According to MS2, BeCd3TeSe3 (R3m) (remark: doubtful: it includes the strain energy of another functional's geometry) has a formation enthalpy of -0.6 eV atom⁻¹. According to r2SCAN meta-GGA, BeCuGaS₃ (#8) (remark: doubtful) has a hole effective mass (harmonic mean over directions) of 1.166 m0. According to AM05, MnFe₂Si (#225) (-1.5% strain applied along the [001] axis) has a net magnetization of 0.7 μ_B/atom. In the lab, unstrained MnFe2Si (L2_1, Fm-3m) shows a saturation moment per atom of 0.44 μB. According to HSE06 hybrid DFT, NaZn₂GaO₄ (#121) (+2% isotropic strain within the (110) plane) has a calculated min. direct gap of 3.296 eV.